Simulation summary

With HSE06 ΔSCF on r2SCAN+rVV10 geometries, we obtain for a C atom (bonded to 3 H and N; C-N 1.47 Å; one of 3 alike) of intact adsorbed Zr(NEtMe)4 on hydroxylated (-111) surface of monoclinic ZrO2 with 4.5 bridging OH groups per nm² (surface coverage 0.75 nm⁻²) (remark: not checked against measurements; a bond of the surface opens) a shift in C 1s binding energy from C bonded to 3 H and N in gas-phase Zr(NEtMe)4 (mean over 4 atoms) of -1.14 eV.
With HSE06 ΔSCF on r2SCAN+rVV10 geometries, we obtain for a C atom (in C2H6N; bonded to 3 H and N; C-N 1.45 Å) of reacted ZrCp(NMe2)3 (split into C9H17N2Zr (on Al and N) and C2H6N (on Al)) on pristine AlN(10-10) (surface coverage 0.59 nm⁻²) (remark: not checked against measurements; other products may be lower) a ΔEB(C 1s) vs. gas-phase CpZr[N(CH3)2]3 (C bonded to 3 H and N) of -0.84 eV.
Calculations on a C atom (bonded to 4 Si at 1.86 to 1.89 Å; 2.2 Å from the defect's centre; 6.8 Å into the 4H-SiC from the interface) at interstitial H (charge -1; 6.8 Å into the 4H-SiC from the interface) in a stack of nitrided SiO2/4H-SiC(11-20) with r2SCAN ΔSCF on HSE06 geometries (remark: atoms' shifts narrowly missed their lab check; one small model of the interface) yield a C 1s chemical shift relative to the same atom in the absence of the defect of -0.65 eV.
With HSE06 ΔSCF on r2SCAN+rVV10 geometries, we obtain for a C atom (in C2H6GaN; bonded to 3 H and N; one of 2 alike) of the adsorbed product of the step O-Ga(NMe2)2* + H → O-Ga(NMe2)* + HNMe2 (earlier: Ga(NMe2)3 monomer binds at O-H and loses NMe2 as HNMe2) on α-cristobalite SiO2(101) with 4.9 single silanols per nm² (coverage 0.61 per nm²) (remark: not checked against measurements; the product may have lower forms) a core-level C 1s binding-energy shift (relative to C bonded to 3 H and N in gaseous Ga(NMe2)3) of 0.18 eV.
Calculations on a C atom (bonded to 3 H and Al; C-Al 1.95 Å) of intact adsorbed AlMe2Cl on pristine GaAs(110) (surface coverage 0.74 nm⁻²) with PBEsol ΔSCF on r2SCAN+rVV10 geometries (remark: not checked against measurements) yield a C 1s core-level shift (CLS) referenced to C coordinated by 3 H and Al in the free AlMe2Cl molecule of -1.72 eV.
With r2SCAN ΔSCF on r2SCAN+rVV10 geometries, we obtain for a C atom (in C6H18HfN3; bonded to 3 H and N; C-N 1.46 Å; one of 4 alike) of the adsorbed product of the step Hf(NMe2)3* → Hf(NMe2)2* + NMe2* (earlier: Hf(NMe2)4 dissociates at its bond to NMe2) on p(2×2) asymmetric-dimer reconstruction of clean Ge(100) (surface coverage 0.78 nm⁻²) (remark: not checked against measurements; the product may have lower forms) a core-level C 1s binding-energy shift relative to C bonded to 3 H and N in gaseous Hf(NMe2)4, a mean over 8 such atoms of 0.41 eV, an initial-state term of the C 1s BE shift, ref. C bonded to 3 H and N in gaseous Hf(NMe2)4 (average of 8 such atoms) of 2.08 eV and a C 1s CLS final-state contribution (ref. C bonded to 3 H and N, gaseous Hf(NMe2)4, mean over 8 such atoms) of -1.67 eV.
Calculations on a C atom (in C4F5; bonded to 2 C and F; C-C 1.33 to 1.43 Å, C-F 1.36 Å) of reacted hexafluorobutadiene (split into F (on Hf) and C4F5 (on O)) on hydroxylated monoclinic HfO2(-111) slab carrying 2.3 terminal OH groups, 2.3 bridging OH groups and 2.3 H2O molecules per square nanometer of surface (surface coverage 0.76 nm⁻²) with r2SCAN ΔSCF on r2SCAN+rVV10 geometries (remark: not checked against measurements; other products may be lower) yield a C 1s CLS vs. gaseous C4F6 (C bonded to 2 C and F) of -1.97 eV, an initial-state part of the C 1s shift (relative to C bonded to 2 C and F in gaseous C4F6) of -0.93 eV and a final-state (screening) part of the C 1s shift (relative to C bonded to 2 C and F in gaseous C4F6) of -1.04 eV.
With RPBE ΔSCF on r2SCAN+rVV10 geometries, we obtain for a C atom (bonded to H and 2 C, and to Co of the surface; C-C 1.43 to 1.44 Å, C-surface Co 2.02 Å; one of 2 alike) of intact adsorbed PhSH on bare Co(0001) (coverage 1.19 per nm²) (remark: not checked against measurements; at best metastable, as a reacted form is lower) a core-level C 1s binding-energy shift (relative to C bonded to H and 2 C in gaseous PhSH, C-C 1.39 Å, the higher in binding energy of 2 such, after adding the adsorbate-free surface's work function) of -1.10 eV.
Calculations on a C atom (bonded to 3 H and N; one of 6 alike) of intact adsorbed ZrCp(NMe2)3 on amorphous Si3N4 with areal densities of 4.3 × 10¹⁴ NH2/cm² and 4.3 × 10¹⁴ NH/cm² (surface coverage 0.86 nm⁻²) with HSE06 ΔSCF on r2SCAN+rVV10 geometries (remark: not checked against measurements; one small patch, and a learned potential made the glass; the surface is metastable, as it has a lower form; partly dissociated, with a bond stretched by over 18%; a bond of the surface opens) yield a ΔEB(C 1s) vs. gas-phase CpZr[N(CH3)2]3 (C bonded to 3 H and N) of -0.56 eV.
Calculations on a C atom (bonded to 3 H and S) of intact adsorbed MeSH on bare (111)-oriented rhodium surface (surface coverage 1.01 nm⁻²) with PBEsol ΔSCF on r2SCAN+rVV10 geometries (remark: not checked against measurements; at best metastable, as a reacted form is lower) yield a core-level C 1s binding-energy shift (relative to C bonded to 3 H and S in gaseous MeSH, after adding the adsorbate-free surface's work function) of -1.43 eV.
Calculations on a C atom (in C16H40N4Ta, which has no bond to the surface; bonded to 2 H, N and C; one of 6 alike) of reacted Ta(NtBu)(NEt2)3 (turned into C16H40N4Ta (with H from the slab, with no bond to the surface)) on ruthenium (0001) bearing a complete H adlayer in the fcc positions (surface coverage 0.63 nm⁻²) with r2SCAN ΔSCF on r2SCAN+rVV10 geometries (remark: not checked against measurements; other products may be lower; the hole is probably overscreened in this small cell; a charge-transfer final state, so the main line may lie higher) yield a core-level C 1s binding-energy shift (relative to C bonded to 2 H, N and C in gaseous Ta(NtBu)(NEt2)3, a mean over 6 such atoms, after adding the adsorbate-free surface's work function) of 1.22 eV and a final-state (screening) part of the C 1s shift (relative to C bonded to 2 H, N and C in gaseous Ta(NtBu)(NEt2)3, a mean over 6 such atoms, after adding the adsorbate-free surface's work function) of -0.69 eV.
With PBEsol ΔSCF on r2SCAN+rVV10 geometries, we obtain for a C atom (in C2H5O; bonded to 2 H, O and C) of the adsorbed product of the step OH* + EtOH → OEt* + H2O on hydroxylated (001) surface of anatase TiO2 with 4.7 terminal OH groups per nm² (surface coverage 0.78 nm⁻²) (remark: not checked against measurements; the real surface's full reconstruction is left out; the product may have lower forms) a C 1s BE shift vs. the C bonded to C, O and 2 H in ethanol vapour of -0.70 eV.
With HSE06 ΔSCF on r2SCAN geometries, we obtain for a Ge–Ge defect pair (GeSi–GeSi) in 4H-silicon carbide (space group P63mc, hexagonal) (4H polytype, charge 0, on the Si site with 4 C at 1.89 to 1.90 Å, atom: C with 2 Si at 1.86 to 1.87 Å and 2 Ge at 1.94 to 1.95 Å, 1.9 Å from the defect) (remark: such values missed their lab check) a ΔEB(C 1s) relative to the same site in the perfect lattice of 0.07 eV and a C 1s BE shift referenced to the mean over C sites in the pristine host of 0.10 eV.
Calculations on a C atom (in C4H10AlO; bonded to H, O and 2 C) of the adsorbed product of the step Si-H* + AlMe2(OiPr) → Si-AlMe(OiPr)* + CH4 on H/Si0.5Ge0.5(100)-(2×1) with two H per dimer, one on each atom (surface coverage 0.82 nm⁻²) with PBEsol ΔSCF on r2SCAN+rVV10 geometries (remark: not checked against measurements; one random arrangement of the alloy; the product may have lower forms) yield a C 1s binding energy shift relative to C bonded to H, O and 2 C in gas-phase AlMe2(OiPr) of -1.09 eV.
With r2SCAN ΔSCF on r2SCAN+rVV10 geometries, we obtain for a C atom (in a molecule with no bond to the surface; bonded to 2 H, N and C; one of 2 alike) of intact adsorbed SiMe3(NEt2) on hydroxylated α-Al2O3 (0001) facet with bridge-bonded OH at a surface concentration of 15.3/nm² (surface coverage 0.73 nm⁻²) (remark: not checked against measurements) a core-level C 1s binding-energy shift (relative to C bonded to 2 H, N and C in gaseous SiMe3(NEt2)) of -1.10 eV, an initial-state part of the C 1s shift (relative to C bonded to 2 H, N and C in gaseous SiMe3(NEt2)) of -0.21 eV and a final-state (screening) part of the C 1s shift (relative to C bonded to 2 H, N and C in gaseous SiMe3(NEt2)) of -0.89 eV.
Calculations on a C atom (in C14H17Ru; bonded to H and C, and to 2 Ir of the surface) of reacted Ru(EtCp)2 (split into C14H17Ru (on Ir) and H (on Ir)) on bare (111)-oriented iridium surface (surface coverage 0.98 nm⁻²) with r2SCAN ΔSCF on r2SCAN+rVV10 geometries (remark: not checked against measurements; other products may be lower) yield a core-level C 1s binding-energy shift (relative to C bonded to H, 2 C and Ru in gaseous Ru(EtCp)2, the lower in binding energy of 2 such, after adding the adsorbate-free surface's work function) of -0.56 eV, an initial-state part of the C 1s shift (relative to C bonded to H, 2 C and Ru in gaseous Ru(EtCp)2, the lower in binding energy of 2 such, after adding the adsorbate-free surface's work function) of 2.30 eV and a final-state (screening) part of the C 1s shift (relative to C bonded to H, 2 C and Ru in gaseous Ru(EtCp)2, the lower in binding energy of 2 such, after adding the adsorbate-free surface's work function) of -2.86 eV.
With PBEsol ΔSCF on r2SCAN+rVV10 geometries, we obtain for a C atom (in C3H9Si; bonded to 3 H and Si; one of 3 alike) of reacted SiHMe3 (split into C3H9Si (on Pt) and H (on Pt)) on bare (111)-oriented platinum surface (surface coverage 0.94 nm⁻²) (remark: not checked against measurements; other products may be lower) a core-level C 1s binding-energy shift (relative to C bonded to 3 H and Si in gaseous SiHMe3, after adding the adsorbate-free surface's work function) of -1.16 eV.
With HSE06 ΔSCF on r2SCAN+rVV10 geometries, we obtain for a C atom (in C4H12HfN2; bonded to 3 H and N; one of 4 alike) of the adsorbed product of the step O-H* + O-Hf(NMe2)3* → (O)2Hf(NMe2)2* + HNMe2 (earlier: Hf(NMe2)4 binds at O-H and loses NMe2 as HNMe2) on hydroxylated hexagonal La2O3(0001), with 10.0 OH per nm² (coverage 0.83 per nm²) (remark: not checked against measurements; one of several forms of this termination; the surface is metastable, as it has a lower form; the product may have lower forms; a little less sure, as it converged slowly) a core-level C 1s binding-energy shift relative to C bonded to 3 H and N in gaseous Hf(NMe2)4, a mean over 8 such atoms of -1.56 eV.
Calculations on a C atom (bonded to H, C and S, and to Ta of the surface; one of 2 alike) of intact adsorbed thiophene on clean c-TaN(100) with a distorted structure (surface coverage 0.65 nm⁻²) with RPBE ΔSCF on r2SCAN+rVV10 geometries (remark: not checked against measurements; the thin slab distorts; the surface is metastable, as it has a lower form; the slab is probably too thin, so it may be 0.4 eV off) yield a core-level C 1s binding-energy shift (relative to C bonded to H, C and S in gaseous thiophene, after adding the adsorbate-free surface's work function) of -2.84 eV.
Calculations on a C atom (in CH3; bonded to 3 H, and to 3 Cu of the surface; one of 2 alike) of the adsorbed product of the step AlMe* → Al* + Me* (earlier: AlMe3 monomer dissociates at its bond to Me, then the fragment gives Me to the face) on bare (111)-oriented copper surface (surface coverage 1.14 nm⁻²) with RPBE ΔSCF on r2SCAN+rVV10 geometries (remark: not checked against measurements; the product may have lower forms) yield a vacuum-referenced C 1s BE shift (adsorbate-free substrate's work function added) from the vapor-phase AlMe3 value for C with bonds to 3 H and Al of -1.11 eV.
With r2SCAN ΔSCF on r2SCAN+rVV10 geometries, we obtain for a C atom (in CH3Al; bonded to 3 H and Al) of the adsorbed product of the step AlMe2* → AlMe* + Me* (earlier: AlMe3 monomer dissociates at its bond to Me) on bare (111)-oriented aluminum surface (surface coverage 0.91 nm⁻²) (remark: not checked against measurements; the product may have lower forms) a vacuum-referenced C 1s BE shift (adsorbate-free substrate's work function added) from the vapor-phase AlMe3 value for C with bonds to 3 H and Al of -1.69 eV, an initial-state part of the C 1s shift (relative to C bonded to 3 H and Al in gaseous AlMe3, after adding the adsorbate-free surface's work function) of 0.54 eV and a final-state (screening) part of the C 1s shift (relative to C bonded to 3 H and Al in gaseous AlMe3, after adding the adsorbate-free surface's work function) of -2.23 eV.
With PBEsol ΔSCF on r2SCAN+rVV10 geometries, we obtain for a C atom (in C5H5Ni; bonded to H, 2 C and Ni; one of 5 alike) of reacted NiCp2 (split into C5H5Ni (on N) and C5H5 (on Ti)) on pristine TiN(100) (surface coverage 0.86 nm⁻²) (remark: not checked against measurements; other products may be lower) a XPS chemical shift of C 1s vs. C bonded to 4 H in CH4(g) (adsorbate-free surface work function added) of -3.04 eV.
With HSE06 ΔSCF on r2SCAN+rVV10 geometries, we obtain for a C atom (in C6H17HfN2O; bonded to 2 H, N and C; one of 2 alike) of the adsorbed product of the step O-Hf(NEtMe)3* + H2O → O-Hf(NEtMe)2(OH)* + HNEtMe (earlier: Hf(NEtMe)4 binds at O-H and loses NEtMe as HNEtMe) on am-Ta2O5 with a surface OH concentration of 4.7 per nm² (surface coverage 0.79 nm⁻²) (remark: not checked against measurements; one small patch, and a learned potential made the glass; the surface is metastable, as it has a lower form; the product may have lower forms) a C 1s chemical shift referenced to the carbon atom bonded to 2 H, N and C in the free tetrakis(ethylmethylamido)hafnium molecule of -0.81 eV.